Simulation summary

Formula	Symmetry	Case	Method	Remark	Result
amorphous InGaZnO4	-	O atom (bonded to 3 In and 1 Zn; 2.66 Å from the defect) at interstitial H (charge -1; as H on metal; nearest metals Zn at 1.7 Å, In at 1.9 Å, Zn at 2.6 Å, Zn at 3.4 Å and Ga at 3.4 Å)	LAK on r2SCAN geometries	such values missed their lab check; a learned potential made the glass; usually not the lowest form at this charge	electric quadrupole coupling constant C_Q of the O-17 nucleus -1.71 MHz
Cl on Se's site beside a vacancy of Se across the layer in free-standing monolayer 2H-WSe2	-	-	HSE06	such sites, shapes and spins missed their lab check	net spin magnetic moment (q = -1) 0.0 μB; d_min(Cl–W) in charge state -1 2.42 Å; Bader net charge on chlorine in charge state -1 -0.61 e
one Cu atom filling a single Al vacancy 2.1 Å beneath the Al/Ru-terminated (110) facet of RuAl	-	-	RPBE on rescaled rev-vdW-DF2 geometries	the same calculation in rev-vdW-DF2 missed its lab check on pure metals	substitutional energy of Cu at the Al site (μ_Cu and μ_Al from the pure solids) 2.19 eV; E_seg (vs. equivalent site 4.2 Å deep, negative when this site is preferred) 0.02 eV
gaseous SnMe2(OMe)	-	name: methoxodimethyltin	r2SCAN-D4//ωB97X-D3(BJ)	not checked against measurements	vertical IP 7.40 eV; IP_ad 6.59 eV; vertical electron affinity EA_v 1.16 eV; adiabatic electron affinity 1.84 eV; anion vertical detachment energy 2.34 eV
rock salt Al0.67Sc0.33N with P on 8.33% of the anion sites	-	stress-free, one quasi-random Al32Sc16P4N44 cell	LDA	not checked against measurements	a-axis lattice parameter 4.275 Å
3C-SiC	F-43m	interstitial H, charge -1, no free-carrier scattering, 1e20 defects/cm³	PBEsol (partly with r2SCAN force constants) + T-matrix and Boltzmann transport	the same calculation in r2SCAN missed its lab check on dopants that give free carriers; the defect's scattering is probably a little low; may not be converged in the phonon mesh	drop in κ_lat at T = 300 K 33 %; additional thermal resistivity at 300 K 1.0 m K/kW
P42/nmc-phase ZrO₂ whose cation sites are 6.25% Gd and whose O sites are 1.56% vacant, the vacancies compensating the dopant	-	epitaxially strained to the (001) plane of the polar phase at +3% biaxial strain, in its own lowest-energy orientation, single Zr₃₀Gd₂O₆₃ SQS	r2SCAN+rVV10	the tetragonal cell is distorted, and is tetragonal only on average	volumetric mass density 5.835 g/cc; effective frequency of the polar phonons 258 cm-1
dissociation of an isolated RhCl₄ molecule into RhCl₃ and Cl⁻ upon capture of a free electron	-	-	CCSD(T)//ωB97X-D3(BJ)	not checked against measurements; a ground state's spin is unsure	thermochemical reaction threshold ΔE(0 K) -1.62 eV
tetragonal polymorph of HfO₂ (P42/nmc) with 3.12% of its cation sites taken by Al and 3.12% by Nb	-	zero pressure, one Hf₃₀AlNbO₆₄ SQS	r2SCAN+rVV10	-	effective coordination number of oxygen 3.1; average bond length of O 2.105 Å
a-InGaZnO (In:Ga:Zn = 1:3:2)	-	O atom (bonded to 1 In and 2 Ga; 3.33 Å from the defect) at an O vacancy (charge 0; the missing O was bonded to 2 In, 1 Ga and 1 Zn; nearest metals In at 1.4 Å, Ga at 1.6 Å, In at 2.5 Å, Zn at 2.6 Å and Ga at 3.7 Å)	r²SCAN	such values missed their lab check; a learned potential made the glass	electric quadrupole coupling constant C_Q of the O-17 nucleus 4.42 MHz; electric-field-gradient (EFG) asymmetry η 0.36
amorphous In-Ga-Zn oxide (In:Ga:Zn = 1:2:1)	-	interstitial H (charge 0; as H on metal; nearest metals Ga at 1.7 Å, Ga at 2.7 Å, In at 2.9 Å, Ga at 3.0 Å and Ga at 3.1 Å)	r²SCAN	not checked against measurements; a learned potential made the glass; this form is never the stable one in HSE06	root-mean-square width of the entire electron spin resonance spectrum arising from indium, gallium and hydrogen hyperfine interactions 20.5 mT; rms width of the whole ESR spectrum from In, Ga and H hyperfine coupling with the dominant nucleus omitted 11.7 mT; spin PR (fraction of the ~170-atom supercell) 0.029
parallel-stacked bilayer MoSe₂ at the midpoint of the sliding path from AbA BcB to AbA CaC	-	biaxial strain ε = +4%, site order: bottom to top, uppercase = anion	r2SCAN+rVV10	not checked against measurements	total energy relative to the AbA BcB configuration 18.08 meV per unit cell; d_int (distance between the layers' facing atomic planes) 3.298 Å